Computed values

Sb on Ge's site next to Si on Ge's site in diamond-cubic Ge (Fd-3m) (at the measured lattice, charge +1) was studied in r2SCAN meta-GGA, where its Bader charge of Ge (mean over 3 atoms 3.0 Å from the defect's centre) equals -0.07 e, its Bader charge of Ge (mean over 3 atoms 3.3 Å from the defect's centre) equals 0.00 e, its Bader charge of Ge (mean over 5 atoms 4.2 Å from the defect's centre) equals 0.01 e, its Bader charge of Ge (mean over 2 atoms 4.3 Å from the defect's centre) equals 0.01 e, its Bader charge of Ge (mean over 3 atoms 5.0 Å from the defect's centre) equals 0.00 e and its Bader charge of Ge (mean over 3 atoms 5.2 Å from the defect's centre) equals 0.01 e.